| formula | case | method | remark | energy required to break the bond at T = 0 K [eV] |
|---|---|---|---|---|
| removal of one fluorine atom from an isolated RuF4 molecule to leave RuF3 | - | r2SCAN-D4//ωB97X-D3(BJ) | not checked against measurements | 3.97 |
| removal of one bromine atom from an isolated FeBr2(CO)4 molecule to leave FeBr(CO)4 | - | PBE0-D3(BJ)//ωB97X-D3(BJ) | not checked against measurements; the double hybrid and the other functionals disagree | 1.99 |
| removal of one fluorine atom from an isolated TiHF2 molecule to leave TiHF | - | r2SCAN-D4//ωB97X-D3(BJ) | not checked against measurements | 6.46 |
| gas-phase GeCl3(NH2) fragmentation yielding GeCl3 and NH2 | - | r2SCAN-D4//ωB97X-D3(BJ) | not checked against measurements | 3.29 |
| the gas-phase dissociation SnH2(OMe) → SnH(OMe) + H | - | CCSD(T)//ωB97X-D3(BJ) | not checked against measurements | 1.45 |
| gas-phase dissociation Mo(CO)(CNMe) → Mo(CO) + CNMe | CNMe: methyl isocyanide | PBE0-D3(BJ)//ωB97X-D3(BJ) | not checked against measurements; a ground state's spin is unsure | 1.86 |
| removal of one oxygen atom from an isolated OsO2F2 molecule to leave OsOF2 | - | ωB97M-V//ωB97X-D3(BJ) | not checked against measurements | 4.43 |
| gas-phase dissociation Hf(NH2)2(NMe2) → Hf(NH2)(NMe2) + NH2 | - | PBE0-D3(BJ)//ωB97X-D3(BJ) | not checked against measurements | 4.36 |
| removal of one chlorine atom from an isolated MoFCl molecule to leave MoF | - | ωB97M-V//ωB97X-D3(BJ) | not checked against measurements | 4.09 |
| gas-phase dissociation SbH2(OMe) → SbH(OMe) + H | - | r2SCAN-D4//ωB97X-D3(BJ) | not checked against measurements | 2.66 |
| gas-phase MoBr2(CO)2 fragmentation yielding MoBr2(CO) and CO | - | B2GP-PLYP-D3(BJ)//ωB97X-D3(BJ) | not checked against measurements | 1.99 |
| removal of one hydrogen atom from an isolated CH3CHF molecule to leave CH3CF | parent molecule: 1-fluoroethyl radical | CCSD(T)//ωB97X-D3(BJ) | not checked against measurements | 3.71 |
| removal of one hydrogen atom from an isolated PH(NH2) molecule to leave P(NH2) | - | r2SCAN-D4//ωB97X-D3(BJ) | not checked against measurements; a structure keeps a stray imaginary mode; a ground state's spin is unsure | 3.17 |
| removal of one chlorine atom from an isolated PtOCl2 molecule to leave PtOCl | - | PBE0-D3(BJ)//ωB97X-D3(BJ) | not checked against measurements; a ground state's spin is unsure | 2.22 |
| removal of one iodine atom from an isolated ZrCl3I molecule to leave ZrCl3 | - | CCSD(T)//ωB97X-D3(BJ) | not checked against measurements | 3.36 |
| gas-phase dissociation GaHMeCl → GaMeCl + H | - | PBE0-D3(BJ)//ωB97X-D3(BJ) | not checked against measurements | 3.17 |
| gas-phase dissociation BaMe2 → BaMe + CH3 | - | CCSD(T)//ωB97X-D3(BJ) | not checked against measurements | 2.00 |
| gas-phase dissociation CuCp2 → CuCp + Cp | - | PBE0-D3(BJ)//ωB97X-D3(BJ) | not checked against measurements | 2.09 |
| the gas-phase dissociation Mo(NtBu)Cl2 → Mo(NtBu)Cl + Cl | - | B2GP-PLYP-D3(BJ)//ωB97X-D3(BJ) | not checked against measurements | 4.30 |
| removal of one hydrogen atom from an isolated SnH(NH2)2 molecule to leave Sn(NH2)2 | - | ωB97M-V//ωB97X-D3(BJ) | not checked against measurements | 1.05 |
| gas-phase dissociation GeMe3(OH) → GeMe2(OH) + CH3 | - | ωB97M-V//ωB97X-D3(BJ) | not checked against measurements | 3.40 |
| removal of one fluorine atom from an isolated GaF2(OH) molecule to leave GaF(OH) | - | CCSD(T)//ωB97X-D3(BJ) | not checked against measurements | 5.35 |
| gas-phase dissociation As(tBu)Cl2 → AsCl2 + tBu | - | PBE0-D3(BJ)//ωB97X-D3(BJ) | not checked against measurements | 2.34 |
| the gas-phase dissociation SiH2F2 → SiH2F + F | - | PBE0-D3(BJ)//ωB97X-D3(BJ) | not checked against measurements | 6.54 |